DFT results

At the r2SCAN molecular dynamics level, the recoil ejection of OH from the surface of GaAs(110) with every top-layer Ga capped by one OH group and every top-layer As capped by one H (one run with OH recoiling as a unit at an initial 4.743 eV along the outward normal, bound to the surface by 1 O–Ga bond, its O starting 0.49 Å below the uppermost atom, 1.35 nm² supercell at 0 K) shows a maximum restoring force on OH of 2.86 eV/Å, a vertical displacement of OH at maximum force of 0.53 Å, an OH desorption angle, measured from the normal as it comes clear of 34 degrees, an in-plane centre-of-mass kinetic energy of the OH group as it comes free of 0.17 eV, a rotation-vibration kinetic energy of the OH fragment as it breaks free of the surface of 0.01 eV and a slab kinetic energy at the moment of OH escape of 0.12 eV.